triclinic Be₂Al₂Si₂P₅N in P1 by HSE (remark: doubtful: it includes the strain energy of another functional's geometry) => formation energy referenced to the Cc phases of BeAlSiN₃ and BeAlSiP₃ 154.7 meV per atom